First-principles data

Formula, Symmetry, Theory, Result
Fe17Pr2N3, R-3m, DFT (r2SCAN), Pr 5d PDOS per atom integrated over occupied states 2.3; occupied Pr 5d band center relative to the Fermi level -2.69 eV; Fe 3d PDOS per atom integrated over occupied states 6.7; occupied Fe 3d band center relative to the Fermi level -2.65 eV; N 2p PDOS per atom integrated over occupied states 4.2; occupied N 2p band center relative to the Fermi level -5.22 eV
Nb3AuC, Cmcm, DFT (r2SCAN), orbital-resolved DOS at EF for Nb 4d (eV⁻¹ per Nb atom) 0.95; orbital-resolved DOS at EF for Au 5d (eV⁻¹ per Au atom) 0.19; orbital-resolved DOS at EF for C 2p (eV⁻¹ per C atom) 0.061